Computed values

According to DFT (PBEsol), Rb3SF (Pm-3m) has an average volume per atom of 29.2 Å³/atom.
According to HSE06 hybrid DFT, substitutional oxygen on the fluorine site (next to 2 Ni and 1 Zn) in SrNi2ZnF8 (Cmmm, no. 65) (1 out of 32) has a substitutional energy of 3.13 eV.
At the r2SCAN+D3(BJ)-ATM level, a neutral scandium monovacancy (site 2 of 3) in Y2Sc3InN6 (C2, no. 5) (supercell of 36 atoms) (remark: doubtful: the moment doesn't fit the electron count, so bands are partly filled on this k-mesh) shows a total spin magnetic moment of the cell of 2.615 μ_B and a largest local magnetic moment (spin contribution) of 0.395 μ_B.
According to HSE06 hybrid DFT, the (110) facet of Pb2Sn2SSe3 (P4mm, no. 99) (11.9 Å thick layer) has a theoretical direct gap Eg,dir of 1.120 eV.
At the DFT (PBEsol) level, AgCu8Se6 (R-3, no. 148) shows a density of states within about 0.4 eV of the Fermi energy of 0.493 states/eV per atom.
At the r2SCAN meta-GGA level, the (100) facet of SrCu4Ga4 (I4/m, no. 87) (8.3 Å thick layer) (remark: doubtful) shows a density of states within about 0.2 eV of the Fermi energy of 0.245 states/eV per atom.
According to DFT (PBEsol), LaRu2SiAs (I4mm) has an incompressibility of 140 GPa.
At the r2SCAN meta-GGA level, MoCo3 (Pmmn, no. 59) shows an a of 4.085 Å, a cell length b of 5.069 Å, a c-axis length of 4.399 Å, a theoretical density of 9.944 g/cc, an average nearest-neighbor distance ⟨dNN⟩ of 2.486 Å and a min. internuclear distance of 2.475 Å.
At the DFT (PBEsol) level, the (010) facet of Sc2VC2 (C2/c, no. 15) (14.5 Å thick layer) shows a density of states within about 0.2 eV of the Fermi energy of 0.706 states/eV per atom.
According to r2SCAN+SOC, the (110) facet of Ir2ZnGa (P4/mmm, no. 123) (8.5 Å thick layer) has a surface energy of 1.96 J m-2.
At the r2SCAN meta-GGA level, Zr4TaNb4V3N4 (I4mm, no. 107) shows a density of states within about 0.4 eV of the Fermi energy of 0.756 states/eV per atom and a mixing energy relative to ZrTaNbN and ZrNbVN in the P4mm structure of -1.035 meV per atom.
At the DFT (PBEsol) level, W2PdPt5 (C222, no. 21) shows a density of states within about 0.4 eV of the Fermi energy of 0.651 states/eV per atom and a mixing energy relative to WPd3 and WPt3 in the I4/mmm structure of -11.22 meV per atom.
At the HSE12 level, the (0001) facet of CdO (P6_3/mmc, no. 194) (11.8 Å thick layer) (remark: doubtful: this k-mesh is coarse for a metal) shows an electron affinity χ of 4.19 eV.
According to N12-SX, RbLiO (Pnma, no. 62) has a theoretical electronic band gap of 3.96 eV.
According to r2SCAN meta-GGA, the (100) facet of NbPt6Ni2 (C2/m, no. 12) (5.5 Å thick layer) has a surface energy of 1.87 J m-2.
According to r2SCAN meta-GGA, the (101) facet of Ca2Rh (I4/mcm, no. 140) (11.5 Å thick layer) has a theoretical electronic band gap of 0.00 eV.